Calculated properties

compound	symmetry	system	theory	remark	result
cubic RuSi2	No. 225	-	r2SCAN	-	D(E) averaged from about 0.2 eV below to about 0.2 eV above EF 0.713 states/eV per atom; average Fermi velocity 5.997 10⁵ m/s
ThPt2Ge2	P4/nmm	+1% biaxial strain in the (001) plane	PBEsol	-	D(E) averaged from about 0.2 eV below to about 0.2 eV above EF 0.400 states/eV per atom; ⟨σ∥⟩ (tension positive) 1.562 GPa
cubic PdSi	No. 198	-	revPBE	-	D(E) averaged from about 0.2 eV below to about 0.2 eV above EF 0.320 states/eV per atom
La3Hg	I4/mmm	-	LDA	-	D(E) averaged from about 0.2 eV below to about 0.2 eV above EF 1.285 states/eV per atom; average Fermi velocity 3.738 10⁵ m/s
Cu3Au-type NiPt3	-	-	PBEsol	not the ground state	D(E) averaged from about 0.2 eV below to about 0.2 eV above EF 1.590 states/eV per atom; average Fermi velocity 2.971 10⁵ m/s; spin polarization near the Fermi level -43.81 %; maximum spin magnetic moment on a single atom 0.751 Bohr magnetons
rhombohedral TiNbC2	No. 166	-	PBE	-	D(E) averaged from about 0.2 eV below to about 0.2 eV above EF 0.322 states/eV per atom; average Fermi velocity 6.055 10⁵ m/s
hexagonal NbMoN2Br2	No. 187	on the lattice of NbMoN2I2	PBE+D3(BJ)	-	D(E) averaged from about 0.2 eV below to about 0.2 eV above EF 0.959 states/eV per atom
orthorhombic Ag5CuSn2	No. 25	-3% uniaxial strain along [100]	r2SCAN	-	D(E) averaged from about 0.2 eV below to about 0.2 eV above EF 0.265 states/eV per atom; elastic strain energy 3.990 meV/atom; uniaxial normal stress (compression negative) -2.287 GPa